First-principles data

Calculations on the W_Cu substitutional defect at the (101) symmetric [010]-tilt grain boundary in θ-CuAl2 (solute concentration at the boundary of 1 atom/0.92 nm²) with PBEsol (remark: not checked against measurements; a lower structure of the clean boundary exists) yield a segregation energy at the most stable site, relative to a substitutional site in bulk CuAl2 (negative = favorable segregation) of -0.10 eV.